bilayer with MoxW1−xSe2 (x = 0.5) on top of MoTe2
functional: r2SCAN+rVV10 with HSE06 band edges
conduction band offset Ec(top layer) − Ec(bottom layer): 0.0603 eV

bilayer with MoTeSe on top of PtSSe
functional: r2SCAN+rVV10 with HSE06 band edges
conduction band offset Ec(top layer) − Ec(bottom layer): -0.255 eV